DFT results

formula; space group; method; density of states at the Fermi level [per eV per atom]
Au6Zn2Ge; C2/m, No. 12; r2SCAN meta-GGA; 0.27